Calculated properties

Q: What does ωB97X-D3(BJ) give for gaseous AlMe(dmae)⁺ (singlet, cation of: (2-dimethylaminoethoxo)(methyl)aluminium)?
A: The Al–C distance (center to ligand) is 1.908 Å, the Al-O internuclear distance is 1.688 Å, the Al-N internuclear distance is 1.954 Å, the ∠C–Al–N is 125 degrees, the ∠C–Al–O is 142 degrees and the ∠N–Al–O is 94 degrees.